Computed values

We ran r2SCAN meta-GGA on a freestanding (101) thin film (t = 0.75 nm) of tetragonal copper dialuminide in I4/mcm (12 atomic planes, both surfaces ending in Al 0.34 Å above the adjacent Cu plane as cut, ordered O overlayer adsorbed on the upper surface at a coverage of 4.3 atoms nm⁻²) and found that its relaxed interlayer spacing d_1,2 (layers numbered from the top) is 0.279 angstrom, its signed vertical separation of layers 2 and 3 from the top after relaxation (negative: layers swapped) is -0.006 angstrom and its relaxed interlayer spacing d_3,4 (layers numbered from the top) is 1.545 angstrom.

We ran r2SCAN meta-GGA on a freestanding (101) thin film (t = 1.16 nm) of tetragonal Al₃Hf in I4/mmm (D0_22, 13-layer slab, both surfaces Al-terminated, cleavage plane 0.90 Å above the next Al plane) (remark: partly reconstructed from the ideal cut) and found that its relaxed interlayer spacing d_1,2 (layers numbered from the top) is 0.812 angstrom, its relaxed interlayer spacing d_2,3 (layers numbered from the top) is 0.731 angstrom and its relaxed interlayer spacing d_3,4 (layers numbered from the top) is 1.049 angstrom.

When a freestanding (010) thin film (t = 1.24 nm) of orthorhombic titanium disilicide in Fddd (a < b < c, 18 atomic layers thick, both surfaces Si-terminated and cut 0.72 Å above the next Ti layer, ordered Cl adlayer of 4.9 atoms/nm² on the top surface) is calculated with r2SCAN meta-GGA, the relaxed interlayer spacing d_1,2 (layers numbered from the top) is 0.553 angstrom, the relaxed interlayer spacing d_2,3 (layers numbered from the top) is 0.862 angstrom and the relaxed interlayer spacing d_3,4 (layers numbered from the top) is 0.502 angstrom.

We ran r2SCAN meta-GGA on a freestanding (110) thin film (t = 1.7 nm) of cubic purple plague in Fm3̄m (8-atomic-layer-thick film) and found that its relaxed interlayer spacing d_1,2 (layers numbered from the top) is 2.103 angstrom, its relaxed interlayer spacing d_2,3 (layers numbered from the top) is 2.122 angstrom and its relaxed interlayer spacing d_3,4 (layers numbered from the top) is 2.117 angstrom.